{"formula": "BaCoO2", "sg": "Cmcm, orthorhombic", "xc": "DFT (PBEsol)", "electronic density of states near the Fermi level (within about 0.2 eV) [states/eV per atom]": 0.572, "spin polarisation near the Fermi level [%]": -79.17, "VRH shear modulus G [GPa]": 41.16, "Young's modulus E in the Hill approximation [GPa]": 108.1, "largest atomic spin magnetic moment [Bohr magnetons]": 0.848, "Voigt-Reuss-Hill Poisson ratio ν_VRH": 0.314}